Calculated properties

With r²SCAN+rVV10, we obtain for the etch step CH3Cl(g) → CH3 (on 1 O) + Cl (on 1 W) (CH3Cl breaking its C-Cl bond) on clean (001) facet of m-WO3 (surface area of 1.08 nm² per cell) a q_Bader(O, reacting atom) at the TS of -0.86 e.

With PBEsol (partly with r²SCAN force constants) + T-matrix, we obtain for Pb(C) in 4H-silicon carbide (polytype 4H, site C_h, charge state 0) (remark: not checked against measurements; from a small supercell, whose images affect the defect strongly) a f_res,min from the phonon scattering phase shifts, sharp or broad resonance of 2.8 THz.

With optB88-vdW on rev-vdW-DF2 geometries, we obtain for an ordered monolayer of the thiol C7H8S (R-SH → RS* + ½ H2, R = benzyl) on clean Rh(111) single-crystal surface (molecular coverage 4.6 nm⁻², 2 per periodic cell) (remark: not checked against measurements; noisy by about 0.05 eV) a φ (uncoated substrate) of 5.47 eV.

Calculations on a Zn(Ga)-Al(Ga) pair in monoclinic gallium oxide (charge +1, spin 1, on the Ga site with 4 O at a mean 1.84 Å and the Ga site with 6 O at a mean 2.00 Å, about C1 symmetry, nucleus: Ga with 4 O at 1.81 to 1.91 Å, 4.82 Å from the atom with the most spin) with DD-PBE0 on HSE06 geometries (remark: the isotropic part lacks core polarization) yield a ⁶⁹Ga isotropic hyperfine coupling of -31.1 MHz and an axial hyperfine coupling constant b of ⁶⁹Ga (with A∥ = a + 2b) of 0.42 MHz.

Calculations on one P atom captured by the Co monovacancy in cobalt monosilicide (P213) (P coordination: 6 Co + 4 Si, one Si shifted from Si site to Co site, includes vacancy creation, reference states: gaseous P2 for P, pure element for removed Co) with r²SCAN+rVV10 on rescaled r²SCAN geometries (remark: not checked against measurements) yield a heat of solution without zero-point correction of 2.65 eV and a solution energy E_sol with r²SCAN ZPE of 2.69 eV.

With HSE, we obtain for O_2Ge≡Si• near the interface of SiO2 on Ge(001) (in the amorphous SiO2, 1.1 Å away from interface 2) (remark: one site in one model; a nearby site is lower; a lower state of another sort isn't counted; this method missed its lab check) an effective correlation energy U (negative for negative-U behavior), charge state 0 of -0.29 eV.

Calculations on La(Bi) in Aurivillius-phase strontium bismuth tantalate (Cmc21) with HSE yield a nearest-neighbour La–O distance, charge state +4 of 2.33 angstrom, a magnitude of the La displacement from its lattice site for defect charge +4 of 0.94 angstrom, a nearest-neighbour La–O distance, charge state +2 of 2.39 angstrom, a magnitude of the La displacement from its lattice site for defect charge +2 of 0.68 angstrom, a nearest-neighbour La–O distance, charge state 0 of 2.38 angstrom and a magnitude of the La displacement from its lattice site for defect charge 0 of 0.26 angstrom.

With HSE, we obtain for Si on Hf's site next to interstitial O in HfO2 (Pca21) (charge -1, spin 1/2, about C1 symmetry, nucleus: Hf with 8 O at 2.12 to 2.44 Å, 2.26 Å from the atom with the most spin) (remark: this charge is never the stable one; the electron may be partly the host's own) a spin density integrated over the atom's Voronoi cell of -0.011 electrons, a p-orbital spin population in the atom's PAW sphere of -0.001 electrons and a d-orbital spin population in the atom's PAW sphere of -0.010 electrons.

Calculations on Mn(Al) in alpha-alumina (R-3c) (charge +1, spin 3/2, about C3 symmetry, nucleus: Al with 6 O at 1.84 to 2.02 Å, 3.57 Å from the atom with the most spin, mean of 3 alike) with r²SCAN on HSE06 geometries (remark: the isotropic part lacks core polarization) yield an isotropic ²⁷Al HFCC of 1.68 MHz and a b(²⁷Al) = (A∥ − A_iso)/2 of 0.58 MHz.

With r²SCAN, we obtain for a C(i)-Be(C) pair in carbon (Fd-3m) (lowest-energy configuration for each charge state) (remark: the spin is unsure) a ΔV_rel (q = -2, EF = EV) of 14.0 Å^3, a relaxation volume ΔV_rel of the -2 charge state, Fermi energy at the conduction band edge of 12.3 Å^3, a min. slope of formation energy vs. (001) biaxial tensile strain across orientational variants of the defect, q = -2, EF = VBM of -1063 meV/%, a largest (most positive) strain derivative of the formation energy among defect orientations, (001) biaxial tension, charge state -2, Fermi level at the valence band maximum of -384 meV/%, a strain derivative of the defect formation energy for uniaxial stress along [110] (tensile strain positive), charge state -2, EF at the VBM, minimum over defect orientations of -543 meV/% and a formation energy change per unit tensile strain under [110] uniaxial stress, highest value over orientations, q = -2, EF at the valence band maximum of -164 meV/%.

With HSE, we obtain for N on Ga's site in wurtzite GaN (P63mc) (charge -2, spin 1, about C1 symmetry, nucleus: Ga with 4 N at 1.93 to 1.96 Å, 5.55 Å from the atom with the most spin) (remark: the state is in doubt; the ground state is unsure; the isotropic part lacks core polarization) a gallium-69 hyperfine parameter along the principal axis of weakest coupling of 7.29 MHz, an intermediate-magnitude principal value of the ⁶⁹Ga hyperfine tensor of 7.45 MHz and a ⁶⁹Ga principal hyperfine coupling constant (largest in magnitude) of 9.03 MHz.

With ωB97M-V/SMD//B3LYP-D4, we obtain for the third transition state in the aqueous cleavage of the Si-N bond of SiF3-N(SiH3)2 (a cluster model of silicon nitride) by H2O2 (keeping its O-O bond) (3 further explicit waters, etchant at 1 mol/L, associative path; at this point: H transfer) a Wiberg bond order (WBO) of the silicon–nitrogen bond to the leaving group of 0.59, an IAO net charge q(Si) of the central atom of 1.97 e and an IAO partial charge of the leaving nitrogen atom of -1.22 e.

With B3LYP-D4/C-PCM with no outer waters, we obtain for the water-solvated [Ru(H2PO4)2(OH)(H2O)3] complex (octahedral, doublet, ligand bound by 2 phosphoryl O, protonated at phosphoryl O ×4; ligand, in any protonation state: phosphate) a largest harmonic wavenumber of 3784 cm-1.

With r²SCAN on r²SCAN+rVV10 geometries, we obtain for a C atom (bonded to 3 H and C; one of 2 alike) of intact adsorbed iPrOH on bare Cu(100) (coverage 0.99 per nm²) (remark: the hole is probably overscreened in this small cell) an atoms-in-molecules (AIM) charge on C with the core vacancy present and its charge counted of -1.10 e and an increase in the adsorbate's Bader electron population with the core hole (an overestimate of the charge transfer) of 0.37.

Calculations on Ni(i) in zinc oxide (1 × 10^20 defects per cm^3, each with charge +2 and 2 unpaired electrons, no scattering by free carriers, mean over crystal directions) with PBEsol (partly with r²SCAN force constants) + T-matrix and Boltzmann transport (remark: the same calculation in r2SCAN missed its lab check on dopants that give free carriers; the defect's scattering is probably a little low; leaves out scattering by the defect's spin or reorientation) yield a thermal conductivity (lattice part, 200 K) of 42.1 W m⁻¹ K⁻¹, a thermal conductivity (lattice part, 400 K) of 21.7 W m⁻¹ K⁻¹ and a thermal conductivity (lattice part, 600 K) of 14.4 W m⁻¹ K⁻¹.

Calculations on the band of the torsion of OH bonded to Si (mixed with the torsion of OH bonded to Ge; one mode per cell) at the reacting site before the step Ge-O-H* + Hf(NMe2)4 → Ge-O-Hf(NMe2)3* + HNMe2 (earlier: GeCl4 binds at O-H and loses Cl as HCl, then H2O replaces the grafted group's Cl with OH, releasing HCl (three times)) on low-cristobalite SiO2(101) (single-silanol coverage: 4.9 nm⁻²) (in-plane cell area of 1.6 nm²) with rev-vdW-DF2 (remark: not checked against measurements; less sure, as it couples to atoms that were held) yield an absolute IR intensity A per cell (E-field perpendicular to the surface) of 1.4 km/mol.

With r²SCAN, we obtain for zinc blende GaN co-doped with 12.5% Li and 12.5% P on the cation sites (stress-free, Ga36Li6P6N48 SQS supercell, one configuration) (remark: not checked against measurements) an a-axis lattice parameter of 4.444 angstrom.

With rev-vdW-DF2, we obtain for Zr(CH3)2Cp adsorbed on Al-terminated D023-ZrAl3(110) a shortest Zr-Al distance (adsorbate Zr, surface Al) of 2.90 angstrom, a shortest C-Al distance (adsorbate C, surface Al) of 2.11 angstrom, a longest Zr-C bond length in the adsorbate of 2.65 angstrom and a largest C-C bond length inside the adsorbate of 1.43 angstrom.

With optB88-vdW on rev-vdW-DF2 geometries, we obtain for an ordered monolayer of the thiol C4H10S (R-SH → RS* + ½ H2, R = butyl) on bare β-Mo2N-type tetragonal W2N(001) (remark: not checked against measurements; the uncoated surface has a lower, rebuilt form; a small difference, which magnifies errors) a reaction energy per additional molecule as coverage goes from 3.64 to 5.46 nm⁻² (negative if favourable) of -2.7 eV.

Calculations on SiH4_ads + Br_ads → SiH3_ads + HBr_ads on the ScSi(010) surface (axes c < a < b) terminated by both Sc and Si with harmonic transition-state theory on r²SCAN+rVV10//rev-vdW-DF2 (remark: the same calculation in rev-vdW-DF2 missed its lab check on barriers) yield a log10 of the forward reaction rate per site in s⁻¹ at unit coverages and 200 °C of -13.8, a log10 of the forward reaction rate per site in s⁻¹ at unit coverages and 300 °C of -9.1, a log10 of the forward reaction rate per site in s⁻¹ at unit coverages and 400 °C of -5.8 and a base-10 logarithm of the per-site reverse rate constant in s⁻¹ at 300 °C and unit coverages of 12.2.

Calculations on the metal atom (of those within 4 Å) whose 1s level changes most at interstitial H (charge +1) in InGaZnO4 with an amorphous structure with HSE06 on r²SCAN geometries (remark: such values missed their lab check; a learned potential made the glass; some sites aren't minima in HSE06; some sites include a lasting rearrangement of the glass) yield an average magnitude of C_Q(⁶⁷Zn) over 27 such Zn sites of 24.6 MHz, a smallest absolute ⁶⁷Zn quadrupole coupling constant C_Q among 27 sites occupied by Zn of 8.7 MHz, a largest absolute ⁶⁷Zn quadrupole coupling constant C_Q among 27 sites occupied by Zn of 52.6 MHz, a site-to-site variation in the absolute ⁶⁷Zn quadrupole coupling constant C_Q (1σ, 27 zinc sites) of 9.8 MHz and an average absolute quadrupolar coupling constant C_Q of Zn-67, 9 sites bonded to 5 O of 16.2 MHz.

Calculations on the reaction Si-N + HBr → Si-Br + H-N of one molecule with one Si-N bond in silicon-rich hydrogenated amorphous silicon nitride (SiN:H) with 13% H (modelled as Si52N56H16) (at one 1.75 Å bond picked as typical, with the attacked Si bonded to 1 H and 3 N, and the leaving N to 3 Si at angles of 108° and 133° to the bond) with transition-state theory on r²SCAN+rVV10 (remark: not checked against measurements; the glass is a bond-switching model; may be several orders of magnitude too high; the highest of 2 saddles; no tunnelling or back reaction) yield a log10 of the reaction rate constant k in s⁻¹ at 25 °C, starting from the molecular precursor state beside the bond of 5.6 and a reaction rate per bond at 25 °C in equilibrium with a gas reservoir at 1 bar (log10 of the value in s⁻¹) of -33.4.

Calculations on aqueous HO2⁻ oxidizing the Si-Si bond of the silicon model cluster SiH3-SiH3 (2 additional explicit water molecules, 1 M etchant, stepwise oxidation) with PBE0-D3(BJ)/SMD//B3LYP-D4 (remark: this method missed its lab check) yield a Gibbs free energy of the reactant complex relative to the separated reactants at 25 °C of 32.0 kJ/mol, an activation free energy from the separated reactants to the first transition state (Si–O bond formation) at 25 °C of 32.5 kJ/mol, a free energy ΔG_int at 25 °C of the reaction intermediate prior to bond scission relative to the free reactants of 29.3 kJ/mol, a Gibbs energy at 25 °C of the 2nd TS (forming bond Si–O, breaking bonds Si–Si and O–O) minus that of the separated reactants of 50.1 kJ/mol and a Gibbs free energy of the product complex relative to the separated reactants at 25 °C of -475.8 kJ/mol.

Calculations on gallium antimonide (F-43m) ((100) equi-biaxial tensile straining with free Poisson relaxation perpendicular to the plane) with r²SCAN yield a tension-positive in-plane direct stress along [010] at the highest stress reached of 7.25 GPa, an in-plane normal stress perpendicular to [010] at maximum stress (tension positive) of 7.25 GPa, a shortest interatomic distance d(Ga–Sb) at the highest stress for pairs that were neighbours before straining of 2.81 angstrom and a longest Ga-Sb distance at maximum stress among pairs that are neighbours in the undeformed lattice of 2.81 angstrom.

With PBEsol + non-self-consistent spin-orbit coupling on rescaled r²SCAN geometries, we obtain for a free-standing 1.95 nm thick (100) film of OsAl (Pm-3m) (13 atomic layers, both faces Al-terminated, 300 K, current along [011]) (remark: not checked against measurements) a Sharvin conductance per unit width with EF shifted by -0.2 eV of 26.0 G₀/nm, a Sharvin conductance per unit width with EF shifted by -0.1 eV of 25.4 G₀/nm, a Sharvin conductance per unit width with EF shifted by +0.1 eV of 22.1 G₀/nm and a Sharvin conductance per unit width with EF shifted by +0.2 eV of 20.1 G₀/nm.

With RPBE//rev-vdW-DF2, we obtain for WF6* + H* -> WF5* + HF* on W (110) (remark: this method puts whole depositions too far uphill; an adsorbed state has a lower form, perhaps behind a barrier) a reaction energy E_rxn, non-interacting separate adsorbates of -0.05 eV.

Calculations on the decomposition of Si2H6* to SiH3SiH2* + H* over Ni/Si-terminated NiSi(111) in the presence of coadsorbed CO (8.6 nm⁻²) (in-plane cell area 1.16 nm²) with r²SCAN+rVV10//rev-vdW-DF2 (remark: the same calculation in rev-vdW-DF2 missed its lab check on clean surfaces' barriers; the surface itself rearranges; the layer rearranges into a higher form than its reference, and a lower one may exist) yield a forward activation barrier from the adsorbed reactant of 1.27 eV, a reverse activation energy relative to the separately adsorbed products of 1.06 eV and an ETS relative to the gas-phase reactant of 0.92 eV.

Calculations on a single adatom of W on Ru(0001) with one quarter of its top-layer sites taken by Ag with RPBE (remark: the same calculation in r2SCAN+rVV10 missed its lab check on metal adatoms; the added element's arrangement is assumed) yield an adatom adsorption energy E_ads (gas-phase atom as zero, negative if bound) of -6.651 eV.

Calculations on a W(Hf)-Ga(Hf) pair in HZO (Pc) (polar orthorhombic phase, Hf and Zr in alternate (001) planes, charge -2, spin 3/2, about C1 symmetry, nucleus: W with 6 O at 2.05 to 2.20 Å, part of the defect and with the most spin) with HSE yield a spin density integrated over the atom's Voronoi cell of 2.211 electrons, an integrated s spin density inside the atomic PAW sphere of 0.121 electrons, a p-orbital spin population in the atom's PAW sphere of 0.006 electrons, a d-orbital spin population in the atom's PAW sphere of 2.041 electrons and a f-orbital spin population in the atom's PAW sphere of 0.002 electrons.

Calculations on interstitial chlorine near the interface between amorphous HfO2 and the underlying amorphous In3GaZn2O8 (0.3 Å into the amorphous In3GaZn2O8 from interface 2, bonded to 1 O + 1 Zn at charge +1, bonded to 2 Hf + 1 Zn at charge -1, Fermi level at the VBM of amorphous In3GaZn2O8, against Cl2 molecules) with HSE (remark: one site in one model; includes a wider rearrangement of the stack; the defect moves or rebonds away from this site; not converged with the cell's size; not checked against measurements) yield an E_f (q = -1) of 3.83 eV.

With PBEsol on r²SCAN geometries, we obtain for vacancy-assisted iron migration in Ni2Al3 (P-3m1) (on the Al sublattice, in a pair with one Al vacancy) (remark: not checked against measurements; activation energies built on it missed their lab check) a migration energy in the (001) plane of 0.95 eV, an Em (3D), upper bound of 1.07 eV and an E_saddle,max (solute hops) − E_min (solute–vacancy pair) of 1.07 eV.

With RPBE//rev-vdW-DF2, we obtain for breakdown of Ru(CH3)Cl3 already adsorbed on Al/Ru-terminated RuAl(110) into RuCl3* and CH3* a forward activation barrier from the adsorbed reactant of 0.75 eV.